Simulation summary

compound  functional  remark  0 K thermochemical threshold energy [eV]
gas-phase dissociative ionization e⁻ + IrMeCl → IrMe + Cl⁺ + 2 e⁻  r²SCAN-D4//ωB97X-D3(BJ)  not checked against measurements; a ground state's spin is unsure  16.49
the gas-phase dissociative ionization e⁻ + SnCl2(NEt2) → SnCl2 + NEt2⁺ (rearranged) + 2 e⁻  B2GP-PLYP-D3(BJ)//ωB97X-D3(BJ)  not checked against measurements  6.15